At the HSE06 level, C on O's site next to interstitial Ga in β-Ga2O3 (C2/m) (in its lowest form at each charge) (remark: not checked against measurements) shows a change in charged-state formation energy at E$_{F}$ = VBM, q = +3, hydrostatic ΔV/V = -1.5% of 364 meV, a change in charged-state formation energy at E$_{F}$ = VBM, q = +3, hydrostatic ΔV/V = +1.5% of -358 meV, a change in defect formation energy at -2% biaxial strain in the (001) plane for charge state +3, with the Fermi level at the VBM of 874 meV, a change in defect formation energy at +2% biaxial strain in the (001) plane for charge state +3, with the Fermi level at the VBM of -607 meV, a formation energy change ΔE$_{form}$ at the VBM for defect charge +3 (uniaxial stress ∥ [100], -1% strain) of 123 meV and a formation energy change ΔE$_{form}$ at the VBM for defect charge +3 (uniaxial stress ∥ [100], +1% strain) of -132 meV.
According to HSE06, a La–N defect pair (La$_{Hf}$–N$_{O}$) in ferroelectric orthorhombic hafnium oxide (ground-state structure at each charge state q) (remark: the supercell may bias an open shell's anisotropy; not checked against measurements) has a change in charged-state formation energy at E$_{F}$ = VBM, q = +1, hydrostatic ΔV/V = -1.5% of 328 meV, a change in charged-state formation energy at E$_{F}$ = VBM, q = +1, hydrostatic ΔV/V = +1.5% of -327 meV, a change in defect formation energy at +2% biaxial strain in the (001) plane for charge state +1, with the Fermi level at the VBM of -491 meV, a formation energy change ΔE$_{form}$ at the VBM for defect charge +1 (uniaxial stress ∥ [100], -1% strain) of 117 meV and a formation energy change ΔE$_{form}$ at the VBM for defect charge +1 (uniaxial stress ∥ [100], +1% strain) of -116 meV.